{"formula": "Sr₂NaKCl₆", "sg": "#146", "case": "+2.25% uniaxial deformation along [11-20]", "xc": "DFT-HSE06", "remark": "doubtful", "directionally averaged hole effective mass (harmonic mean) [m0]": 1.641}
{"formula": "Sn3Ti2SSe9", "sg": "P3m1", "xc": "DFT-HSE06", "calculated band gap [eV]": 0.61}
{"formula": "As3N5", "sg": "C2/c", "case": "at 10 GPa", "xc": "DFT-r2SCAN", "remark": "doubtful: the cell's symmetry or starting geometry may have kept it from a lower structure", "directionally averaged hole effective mass (harmonic mean) [m0]": 0.773}
{"formula": "AuAgK₂S₂", "sg": "#12", "xc": "DFT-r2SCAN", "mean atomic volume [Å³/atom]": 26.8}
{"formula": "CoAu₂GeS₄", "sg": "#31", "xc": "DFT-PBEsol", "remark": "not the ground state", "E_f [eV atom⁻¹]": -0.11}
{"formula": "Al₆Cu", "sg": "#12", "case": "under 10 GPa pressure", "xc": "DFT-r2SCAN", "longest Al–X distance (X = first-shell neighbor) [Å]": 2.759, "ΔV/V [%]": -8.038}
{"formula": "tetragonal TiBaO₃", "xc": "DFT-PBEsol", "electron effective mass m* [m0]": 0.59, "experiment": "electron mass 6.5 m_e"}
{"formula": "Sn₂Ir₂SeS", "sg": "#7", "case": "biaxial ε∥ = -2.4%, (010) plane", "xc": "SCAN+rVV10", "calculated Eg^dir [eV]": 1.026}
{"formula": "SnCo₂Fe", "sg": "#123", "case": "biaxial ε∥ = +1.6%, (001) plane", "xc": "optPBE-vdW", "mean atomic volume [Å³/atom]": 13.8}
{"formula": "BiHgSrNa", "sg": "#216", "case": "biaxial ε∥ = -3%, (001) plane", "xc": "DFT-PBEsol", "remark": "doubtful: the gap is so narrow that the bands may be inverted", "electron effective mass m* [m0]": 0.22}
{"formula": "MoHfZr₄N₆", "sg": "#12", "xc": "DFT-r2SCAN", "E_f [eV atom⁻¹]": -1.40}
{"formula": "Zn₆MgSe₅Te₂", "sg": "#160", "xc": "PET-OMAD-S (machine-learned potential)", "shear modulus (VRH average) [GPa]": 23.06, "E_VRH [GPa]": 60.56, "elastic stiffness coefficient c11 [GPa]": 89.04, "elastic stiffness coefficient c12 [GPa]": 37.78, "elastic stiffness coefficient c13 [GPa]": 32.73, "elastic stiffness coefficient c33 [GPa]": 102.7}
{"formula": "Ga₂CuTi", "sg": "#63", "xc": "PET-MAD-S 1.6 (machine-learned potential)", "E_f [eV atom⁻¹]": -0.29}
{"formula": "Pb₂SrTe₃", "sg": "#164", "xc": "mTASK", "directionally averaged hole effective mass (harmonic mean) [m0]": 0.283}
{"formula": "Mn₃Zr₂Hf", "sg": "#164", "case": "NSP calculation", "xc": "r2SCAN-L", "calculated band gap [eV]": 0.00}
{"formula": "Ru₂SrBaO₆", "sg": "#156", "xc": "DFT-r2SCAN", "calculated band gap [eV]": 0.00}
{"formula": "ordered KBr₀.₈I₀.₂", "sg": "#12", "xc": "DD-PBE0", "calculated Eg^dir [eV]": 6.553}
{"formula": "ordered GaSe₀.₆₂₅S₀.₃₇₅", "sg": "#156", "xc": "DD-r2SCANH", "calculated Eg^dir [eV]": 2.362}
{"formula": "RuRb₃H₆", "sg": "#225", "case": "under 3 GPa pressure", "xc": "DFT-HSE06", "largest local magnetic moment (spin contribution) [μB]": 0.534}
{"formula": "CoTeCl", "sg": "#12", "xc": "GW (G0W0 from HSE06)", "calculated band gap [eV]": 1.99}
{"formula": "C₃H₃BrN₂O₃", "sg": "#11", "case": "under 2 GPa pressure", "xc": "HSE06+D3", "calculated band gap [eV]": 4.07}
{"formula": "Al₃Rh₂Fe", "sg": "#123", "xc": "DFT-HSE06", "remark": "without LO-TO splitting", "highest optical phonon frequency at Γ [cm-1]": 422}
{"formula": "Ag2SiSe3", "sg": "Cc", "xc": "DFT-r2SCAN", "mean atomic volume [Å³/atom]": 24.6}
{"formula": "Ca₂OSe", "sg": "#129", "xc": "DFT-r2SCAN", "a-axis length [Å]": 4.370, "unit-cell edge length c [Å]": 8.703, "crystal density [g/cm3]": 3.499, "mean nearest-neighbour (NN) spacing [Å]": 2.438}
{"formula": "Hg6S2Se3Te", "sg": "Pm", "xc": "PET-MAD-S 1.6 (machine-learned potential)", "lowest optical-branch frequency at the BZ center (negative for an imaginary mode) [cm-1]": 15.70}
{"formula": "Zr3Nb3Ge2Si", "sg": "P-62m", "xc": "DFT (LDA)", "DOS within ~0.2 eV of EF [states/eV per atom]": 0.701}
{"formula": "Ta₃Sb₄", "sg": "#139", "xc": "PET-OMAD-S (machine-learned potential)", "shear modulus (VRH average) [GPa]": 56.61, "E_VRH [GPa]": 145.9, "elastic stiffness coefficient c11 [GPa]": 186.7, "elastic stiffness coefficient c12 [GPa]": 125.3, "elastic stiffness coefficient c13 [GPa]": 80.10, "elastic stiffness coefficient c33 [GPa]": 132.1}
{"formula": "Co₂LaSiN", "sg": "#63", "case": "keeping the LaMn₂SiN lattice", "xc": "PBEsol+DMFT", "highest long-lived on-site d-electron moment in the paramagnetic (PM) phase [μB]": 0.600, "max. instantaneous d moment [μB]": 1.600, "ratio of the quasiparticle effective mass to the band mass": 1.901}
{"formula": "Ni₄Ca₄Si₃Ge", "sg": "#146", "case": "biaxial ε∥ = +1.5%, (0001) plane", "xc": "DFT (LDA)", "DOS within ~0.4 eV of EF [states/eV per atom]": 0.404}
{"formula": "Li14Mn2O9", "sg": "P-3", "case": "+2% biaxial strain in the (0001) plane", "xc": "HISS", "mean atomic volume [Å³/atom]": 9.5}
{"formula": "RhNiF₆", "sg": "#147", "xc": "OFR2", "total magnetic moment per atom [μB per atom]": 0.21}
{"formula": "PtCoMnNb", "sg": "#47", "xc": "PBEsol+DMFT", "calculated band gap [eV]": 0.00}